r2SCAN+rVV10 gives NH3 adsorbed on bare Cu(111) (coverage 1.14 per nm², intact) a minimum N-Cu distance between adsorbate N and surface Cu of 2.08 Å and a largest change in N–H bond distance upon adsorption of 0.002 Å.